Compound & Symmetry & System & Theory & Result \\
\hline
tetragonal AgInAt$_4$ & I-4 & - & r²SCAN0+SOC & calculated VBM–CBM gap 2.08 eV \\
MgZrIrAl & F-43m & on the lattice of MgZrIrIn & r2SCAN meta-GGA & lowest zone-center optical phonon frequency (negative if imaginary) 115.4 1/cm \\